At the GGA-PBE level, orthorhombic AlCu in Pmmn shows a density of states within about 0.2 eV of the Fermi level of 0.244 states/eV per atom and a mean Fermi velocity of 8.270 10⁵ m/s. At the GGA-PBE level, fluorite-type PtGa<sub>2</sub> (sheared by +2.25% between the [110] and [001] axes) shows a density of states within about 0.2 eV of the Fermi level of 0.419 states/eV per atom, a mean Fermi velocity of 9.778 10⁵ m/s, an energy relative to the unstrained cell of 0.882 meV/atom and a shear stress of 0.671 GPa. At the WC level, cubic Li<sub>2</sub>AgPb in F-43m shows a density of states within about 0.2 eV of the Fermi level of 0.265 states/eV per atom and a mean Fermi velocity of 10.20 10⁵ m/s. According to optB88-vdW, C54 titanium disilicide (under 2 GPa) has a density of states within about 0.2 eV of the Fermi level of 0.372 states/eV per atom.